Compound & Symmetry & Theory & Result \\
\hline
S6 Sb2 Sn1 Tl2 & P$\bar{3}$ & HSE06 with spin-orbit coupling where it matters & m$_{e}$* 0.39 m0 \\
hexagonal InGaO$_{3}$ & - & r²SCAN & Debye average elastic wave velocity (v$_{m}$) 3.93 km s⁻¹; maximum sound velocity over all directions 6.92 km s⁻¹; minimum acoustic velocity v$_{min}$ over all propagation directions 3.19 km s⁻¹; acoustic impedance Z (polycrystal) 45.5 MRayl; minimum lattice thermal conductivity at 300 K (Cahill model) 1.23 W m⁻¹ K⁻¹ \\
Co3 Mn2 Th1(20$\bar{2}$1) surface & P6/mmm & r²SCAN & specific surface energy 1.81 J/m² \\
Al2TeSe2 & Cc & r2SCAN+rVV10 & ΔE$_{f}$ -0.81 eV/atom \\
In1 Sc2 Se1 & P6$_{3}$/mmc & r²SCAN & shear modulus 43 GPa; E 107 GPa \\
Be1 Cs1 Dy1 Te3 & Cmcm & r²SCAN & ΔE$_{f}$ -1.25 eV/atom \\
Ge4 Pd4 Sc3(001) surface & Immm & r2SCAN+rVV10 & specific surface energy 1.63 J/m² \\
Al2 Ga1 N3 & Cm & r²SCAN & volumetric mass density 4.27 g/cc; decomposition energy (negative if stable) 6 meV atom⁻¹; cohesive energy 5.36 eV/atom \\